compound & symmetry & case & functional & remark & core-level Te 3d binding-energy shift (relative to the perfect crystal) [eV] & initial-state part of the Te 3d shift (relative to the perfect crystal) [eV] & final-state (screening) part of the Te 3d shift (relative to the perfect crystal) [eV] \\
\hline
zinc-blende CdTe & F$\bar{4}$3m & vacancy–hydrogen complex (V$_{\mathrm{Te}}$–H$_{\mathrm{i}}$), charge -1, atom: Te with 4 Cd at 2.82 to 3.25 Å, 4.3 Å from the defect & r2SCAN ΔSCF & such values missed their lab check, which had only other elements & -0.35 & -0.30 & -0.05 \\